Si(100) (2×1) reconstructed surface with every dimer atom capped by one H, reaction Si-H* + Hf(MeCp)2Me(OMe) → Si-OMe* + HfH(MeCp)2Me (Hf(MeCp)2Me(OMe) = methoxo(methyl)bis(methylcyclopentadienyl)hafnium), lateral cell area 1.18 nm², under 10 Pa of gas; transition-state theory on HSE06-D3(BJ)//r²SCAN+rVV10 (remark: r2SCAN+rVV10 missed its lab check on sticking probabilities; a higher saddle may lie on the way; an unconfirmed saddle; from a constrained structure, not a true saddle); log10 of the site-normalized net reaction rate in s⁻¹ at 150 °C, with competing channels neglected: -11.8; log10 of the site-normalized net reaction rate in s⁻¹ at 250 °C, with competing channels neglected: -10.2; log10 of the site-normalized net reaction rate in s⁻¹ at 350 °C, with competing channels neglected: -9.2; log10 of the site-normalized net reaction rate in s⁻¹ at 450 °C, with competing channels neglected: -8.4
amorphous HfO₂ surface with an OH density of 6.7 nm⁻², reaction HfCl4 → HfCl4* (between the inhibitors) at a full inhibitor layer of pinacolborane (bound by HBpin + H* → BC6H12O2* + H2; 3.3 per nm²), less one molecule per cell,, lateral cell area 1.19 nm², under 10 Pa of gas; transition-state theory on r²SCAN+rVV10 (remark: not checked against measurements; from a constrained structure, not a true saddle; one patch of a glass that a learned potential made; the product can fall back, so it assumes a further step that takes 1 s; the top may be a constrained point on the way into the layer; with estimated vibrations); log10 of the site-normalized net reaction rate in s⁻¹ at 150 °C, with competing channels neglected: 4.2; log10 of the site-normalized net reaction rate in s⁻¹ at 250 °C, with competing channels neglected: 3.6; log10 of the site-normalized net reaction rate in s⁻¹ at 350 °C, with competing channels neglected: 1.0
bare W(110), reaction C8H18O3P* + H2 → OctPO3H2 + H* at a full inhibitor layer of octylphosphonic acid (bound by OctPO3H2 → PC8H18O3* + ½ H2; 5.4 per nm²), 1.48 nm² cell, gas at 10 Pa; transition-state theory on r²SCAN+rVV10 (remark: this method missed its lab check on layers' densities and losses; the loss may only thin the layer); log10 of the site-normalized net reaction rate in s⁻¹ at 150 °C, with competing channels neglected: -21.5; log10 of the site-normalized net reaction rate in s⁻¹ at 250 °C, with competing channels neglected: -14.8; log10 of the site-normalized net reaction rate in s⁻¹ at 350 °C, with competing channels neglected: -10.3; log10 of the site-normalized net reaction rate in s⁻¹ at 450 °C, with competing channels neglected: -7.1
Ge(100) (2×1) reconstructed surface with every dimer atom capped by one H, reaction Ge-H* + B2H6 → Ge-B2H5* + H2, lateral cell area 1.28 nm², under 10 Pa of gas; transition-state theory on r²SCAN+rVV10 (remark: this method missed its lab check on sticking probabilities; a higher saddle may lie on the way; other bonds change too; the saddle may be that of another motion); log10 of the site-normalized net reaction rate in s⁻¹ at 150 °C, with competing channels neglected: -11.6; log10 of the site-normalized net reaction rate in s⁻¹ at 250 °C, with competing channels neglected: -9.0; log10 of the site-normalized net reaction rate in s⁻¹ at 350 °C, with competing channels neglected: -7.3; log10 of the site-normalized net reaction rate in s⁻¹ at 450 °C, with competing channels neglected: -6.0
clean TiN (100) facet, reaction [C2H5S2]* + Ru(tmm)(CO)3 → [C2H5S2]Ru(tmm)(CO)2* + CO (Ru(tmm)(CO)3 = tricarbonyl(trimethylenemethane)ruthenium) at a full inhibitor layer of 1,2-ethanedithiol (bound by ethanedithiol → C2H5S2* + ½ H2; 3.4 per nm²), less one molecule per cell,, lateral cell area 1.78 nm², under 10 Pa of gas; transition-state theory on optB88-vdW//r²SCAN+rVV10 (remark: not checked against measurements; a higher saddle may lie on the way; an unconfirmed saddle; other bonds change too; the reference layer relaxed to a lower form; with estimated vibrations); log10 of the site-normalized net reaction rate in s⁻¹ at 150 °C, with competing channels neglected: -10.0; log10 of the site-normalized net reaction rate in s⁻¹ at 250 °C, with competing channels neglected: -8.6; log10 of the site-normalized net reaction rate in s⁻¹ at 350 °C, with competing channels neglected: -7.6
4H-SiC(0001), with one H on each top Si atom, reaction Mo(PhEt)2 → Mo(PhEt)* + PhEt (Mo(PhEt)2 = bis(ethylbenzene)molybdenum), 0.98 nm² cell, gas at 10 Pa; transition-state theory on rev-vdW-DF2//r²SCAN+rVV10 (remark: this method missed its lab check on sticking probabilities; a lower path may exist; a structure isn't fully relaxed; crowded by its periodic images; on the hexagonally stacked one of this polytype's two terraces); log10 of the site-normalized net reaction rate in s⁻¹ at 150 °C, with competing channels neglected: -19.4; log10 of the site-normalized net reaction rate in s⁻¹ at 250 °C, with competing channels neglected: -15.9; log10 of the site-normalized net reaction rate in s⁻¹ at 350 °C, with competing channels neglected: -13.4; log10 of the site-normalized net reaction rate in s⁻¹ at 450 °C, with competing channels neglected: -11.6
Mo(110), with half a layer of O in threefold hollows (2×1), reaction RuCp2 → C10H9Ru* + H* (by C-H scission, on the surface's metal atoms; RuCp2 = bis(cyclopentadienyl)ruthenium), 1.12 nm² cell, gas at 10 Pa; transition-state theory on rev-vdW-DF2//r²SCAN+rVV10 (remark: this method missed its lab check on sticking probabilities; assumes that the H is carried off); log10 of the site-normalized net reaction rate in s⁻¹ at 150 °C, with competing channels neglected: -0.5; log10 of the site-normalized net reaction rate in s⁻¹ at 250 °C, with competing channels neglected: -0.4; log10 of the site-normalized net reaction rate in s⁻¹ at 350 °C, with competing channels neglected: -0.3; log10 of the site-normalized net reaction rate in s⁻¹ at 450 °C, with competing channels neglected: -0.2
bare TiSi₂ (C54) (001), reaction MoCl5 → MoCl4* + Cl* at a full inhibitor layer of ethanol (bound by EtOH → C2H5O* + H*; 5.1 per nm²), less one molecule per cell,, lateral cell area 1.57 nm², under 10 Pa of gas; transition-state theory on rev-vdW-DF2//r²SCAN+rVV10 (remark: not checked against measurements; from a constrained structure, not a true saddle; the inhibitors move aside, over an unknown barrier; the slab has a lower form; the top may be a constrained point on the way into the layer; with estimated vibrations); log10 of the site-normalized net reaction rate in s⁻¹ at 250 °C, with competing channels neglected: 0.0; log10 of the site-normalized net reaction rate in s⁻¹ at 400 °C, with competing channels neglected: 2.6; log10 of the site-normalized net reaction rate in s⁻¹ at 550 °C, with competing channels neglected: 1.9
bare Ir(111), reaction HfCp(NMe2)3 → Hf(NMe2)3* + C5H5* (HfCp(NMe2)3 = (cyclopentadienyl)tris(dimethylamido)hafnium), 1.02 nm² cell, gas at 10 Pa; transition-state theory on optB88-vdW//r²SCAN+rVV10 (remark: r2SCAN+rVV10 missed its lab check on sticking probabilities; crowded by its periodic images; the adsorbed molecule has a nearly broken bond; the product can fall back, so it assumes a further step that takes 1 s; with estimated vibrations); log10 of the site-normalized net reaction rate in s⁻¹ at 150 °C, with competing channels neglected: -5.6; log10 of the site-normalized net reaction rate in s⁻¹ at 250 °C, with competing channels neglected: -4.6; log10 of the site-normalized net reaction rate in s⁻¹ at 350 °C, with competing channels neglected: -4.1; log10 of the site-normalized net reaction rate in s⁻¹ at 450 °C, with competing channels neglected: -3.7
amorphous Al₂O₃ surface with an OH density of 7.2 nm⁻², reaction O-H* + WCl5 → O-WCl4* + HCl at a full inhibitor layer of acetylacetone (enol) (bound by Hacac + OH* → C5H7O2* + H2O; 3.6 per nm²), less one molecule per cell,, lateral cell area 1.11 nm², under 10 Pa of gas; transition-state theory on optB88-vdW//r²SCAN+rVV10 (remark: not checked against measurements; a product has no bond to the surface, and might desorb; a surface atom is drawn up, over an unknown barrier; from a constrained structure, not a true saddle; one patch of a glass that a learned potential made; the slab has a lower form; the top may be a constrained point on the way into the layer; with estimated vibrations); log10 of the site-normalized net reaction rate in s⁻¹ at 250 °C, with competing channels neglected: 4.1; log10 of the site-normalized net reaction rate in s⁻¹ at 400 °C, with competing channels neglected: 3.9; log10 of the site-normalized net reaction rate in s⁻¹ at 550 °C, with competing channels neglected: 3.3
bare Co(0001) surface, reaction Hf(NMe2)4 → C8H23HfN4* + H* (by C-H scission; Hf(NMe2)4 = tetrakis(dimethylamido)hafnium) at a full inhibitor layer of butylphosphonic acid (bound by BuPO3H2 → PC4H10O3* + ½ H2; 5.4 per nm²), less one molecule per cell,, lateral cell area 1.47 nm², under 10 Pa of gas; transition-state theory on r²SCAN+rVV10 (remark: not checked against measurements; from a constrained structure, not a true saddle; the final products' energy is unknown; with estimated vibrations); log10 of the site-normalized net reaction rate in s⁻¹ at 150 °C, with competing channels neglected: -45.8; log10 of the site-normalized net reaction rate in s⁻¹ at 250 °C, with competing channels neglected: -38.1; log10 of the site-normalized net reaction rate in s⁻¹ at 350 °C, with competing channels neglected: -32.8
amorphous Ta2O5 with 4.7 OH per nm², carrying the product of O-H* + MoOCl4 → O-MoOCl3* + HCl, reaction MoOCl3* + H2 → MoHCl3(OH)*, 1.27 nm² cell, gas at 10 Pa; transition-state theory on rev-vdW-DF2//r²SCAN+rVV10 (remark: not checked against measurements; one patch of a glass that a learned potential made; the precursor's own reaction is doubtful; the product can fall back, so it assumes a further step that takes 1 s; the slab has a lower form; with estimated vibrations); log10 of the site-normalized net reaction rate in s⁻¹ at 150 °C, with competing channels neglected: -19.9; log10 of the site-normalized net reaction rate in s⁻¹ at 250 °C, with competing channels neglected: -18.2; log10 of the site-normalized net reaction rate in s⁻¹ at 350 °C, with competing channels neglected: -17.1; log10 of the site-normalized net reaction rate in s⁻¹ at 450 °C, with competing channels neglected: -16.4
OCH₃-functionalized α-cristobalite SiO₂(101) (4.9 groups nm⁻²), reaction OMe* + RuO4 → RuO4(OMe)* (bound by one of its O in the place of that OMe), lateral cell area 1.63 nm², under 10 Pa of gas; transition-state theory on HSE06-D3(BJ)//r²SCAN+rVV10 (remark: r2SCAN+rVV10 missed its lab check on sticking probabilities; the product can fall back, so it assumes a further step that takes 1 s; with estimated vibrations); log10 of the site-normalized net reaction rate in s⁻¹ at 150 °C, with competing channels neglected: -23.8; log10 of the site-normalized net reaction rate in s⁻¹ at 250 °C, with competing channels neglected: -21.9; log10 of the site-normalized net reaction rate in s⁻¹ at 350 °C, with competing channels neglected: -20.5; log10 of the site-normalized net reaction rate in s⁻¹ at 450 °C, with competing channels neglected: -19.5
bare Pt(111) surface, reaction Ru(EtCp)(dmpd) → Ru(EtCp)* + dmpd* (Ru(EtCp)(dmpd) = (2,4-dimethylpentadienyl)(ethylcyclopentadienyl)ruthenium), lateral cell area 1.07 nm², under 10 Pa of gas; transition-state theory on rev-vdW-DF2//r²SCAN+rVV10 (remark: this method missed its lab check on sticking probabilities; a higher saddle may lie on the way; crowded by its periodic images; its electronic state is in doubt; the adsorbed molecule has a nearly broken bond; the saddle may be that of another motion; with estimated vibrations); log10 of the site-normalized net reaction rate in s⁻¹ at 150 °C, with competing channels neglected: -1.9; log10 of the site-normalized net reaction rate in s⁻¹ at 250 °C, with competing channels neglected: 1.1; log10 of the site-normalized net reaction rate in s⁻¹ at 350 °C, with competing channels neglected: 2.5; log10 of the site-normalized net reaction rate in s⁻¹ at 450 °C, with competing channels neglected: 2.4
clean NiSi(010) (Pnma setting, b the shortest axis), reaction Mo(CO)6 → Mo(CO)5* + CO*, lateral cell area 1.13 nm², under 10 Pa of gas; transition-state theory on rev-vdW-DF2//r²SCAN+rVV10 (remark: this method missed its lab check on sticking probabilities; a lower path may exist; the product can fall back, so it assumes a further step that takes 1 s; the slab has a lower form); log10 of the site-normalized net reaction rate in s⁻¹ at 150 °C, with competing channels neglected: -0.2; log10 of the site-normalized net reaction rate in s⁻¹ at 250 °C, with competing channels neglected: -0.3; log10 of the site-normalized net reaction rate in s⁻¹ at 350 °C, with competing channels neglected: -0.4; log10 of the site-normalized net reaction rate in s⁻¹ at 450 °C, with competing channels neglected: -1.8
bare Ru(0001) surface, reaction CCTBA → Co2(CO)5(C6H10)* + CO* (CCTBA = dicobalt hexacarbonyl tert-butylacetylene) at a full inhibitor layer of butanethiol (bound by BuSH → C4H9S* + ½ H2; 5.7 per nm²), lateral cell area 1.57 nm², under 10 Pa of gas; transition-state theory on r²SCAN+rVV10 (remark: not checked against measurements; a surface atom is drawn up, over an unknown barrier; from a constrained structure, not a true saddle; the final products' energy is unknown; the inhibitors move aside, over an unknown barrier; with estimated vibrations); log10 of the site-normalized net reaction rate in s⁻¹ at 150 °C, with competing channels neglected: -62.3; log10 of the site-normalized net reaction rate in s⁻¹ at 250 °C, with competing channels neglected: -51.5; log10 of the site-normalized net reaction rate in s⁻¹ at 350 °C, with competing channels neglected: -44.1